LiCu₃Cd₆Ga₄S₁₄ (space group C2), In incorporated on the Cd sublattice
functional: derived from HSE06, and from a hydrogen-like model (on r²SCAN's band mass), and from the study of a defect (r²SCAN, against HSE06's band edges)
defect formation energy of the ionised donor at the conduction band edge: -0.37 eV

ScCoRhIn (space group F4̄3m)
functional: r2SCAN
average volume per atom: 16.0 A^3/atom

boron monoselenide (space group C2/m)
functional: HSE06
theoretical electronic band gap: 3.00 eV

NaTaW₂N₄(0001) surface (space group R3̄m)
functional: r²SCAN+rVV10
electron work function: 2.33 eV